compound; space group; case; method; result; measured
orthorhombic Sc5Bi; Cmmm, #65; (0 1 0) surface plane, 13.9 Å film; HISS; calculated electronic band gap 0.00 eV; -
D022 Pd3In; -; point defect Fe_Pd (site 2 of 2), 1 in 24; GGA-PBEsol; "N(E) within ~0.4 eV of EF 0.549 states/eV per atom; spin polarization ratio near the Fermi energy -19.10 %; total magnetization of the cell 3.468 μB; maximum spin magnetic moment on a single atom 2.997 μB"; -
tetragonal Fe4CoPt2Ni; P4mm, #99; -; GGA-PBEsol; mean atomic volume 12.2 Å³/atom; -
orthorhombic MgSiN2; -; -; M06-SX; "calculated max. energy gap near EF 5.950 eV; calculated gap between the highest occupied and lowest unoccupied levels 5.950 eV"; band gap 5.6 eV (X-ray emission and absorption)